First-principles data

| formula | case | theory | remark | O(film)–Mo(electrode) contacts per unit interface area [per nm²] | shortest O(film)–Mo(electrode) distance [Å] | average contact length d_avg from oxygen in the film to molybdenum in the electrode [Å] | Hf(film)–Mo(electrode) contacts per unit interface area [per nm²] | shortest Hf(film)–Mo(electrode) distance [Å] | average contact length d_avg from hafnium in the film to molybdenum in the electrode [Å] |
|---|---|---|---|---|---|---|---|---|---|
| MFM capacitor at V = 0 (film: Pca21 Hf₀.₅Zr₀.₅O₂ (001), both electrodes: Mo (110)) | 8 cation planes thick, ordered alloy, bcc Mo strained to fit the film, abrupt single-domain model, polarization counted from cubic fluorite, with Nb in place of all the outermost cations and 1/2 O added for each outermost cation at its top interface, polarized away from the top interface, at the interface that the polarization points toward | r2SCAN+rVV10 | not checked against measurements; the film reconstructed here | 11.4 | 2.09 | 2.17 | 13.9 | 2.80 | 3.29 |